First-principles data

sphalerite ZnSe (110), slab thickness = 12.2 Å | Stillinger-Weber (force field) | surface energy σ: 0.95 J/m2 [experimental value: surface energy = 0.6 J/m² ((110) face, fracture energy, fracture experiments)]
Sc4AlInN6 (010) [C2/m, monoclinic], slab thickness = 4.7 Å | CHGNet 0.3.0 (machine-learned potential) | surface energy σ: 1.51 J/m2
MoGaSi (0001) [P3_212, trigonal], slab thickness = 13.2 Å | PBE | surface energy σ: 1.96 J/m2
RuPtGeSi [P21], (001) surface, 9.9 Å film | r²SCAN | surface energy σ: 1.61 J/m2